gas-phase reaction Sr(dmap)2 → Sr(dmap) + dmap, dmap: 1-dimethylamino-2-propoxo
functional: a collision-limit estimate on CCSD(T)//PBE0-D3(BJ)
remark: not checked against measurements
log10 of an upper bound on the high-pressure rate constant in s⁻¹ at 200 °C: -28.7
log10 of an upper bound on the high-pressure rate constant in s⁻¹ at 300 °C: -19.9
log10 of an upper bound on the high-pressure rate constant in s⁻¹ at 400 °C: -13.7

one Cu interstitial in porous carbon-doped oxide (SiCOH) with a methyl-to-Si ratio of 2/3, defect charge +1, ensemble average over cells
functional: r²SCAN+rVV10 on r²SCAN geometries
remark: not checked against measurements; the glass is a bond-switching model
overall barrier to travel 10 Å from the most stable position: 0.90 eV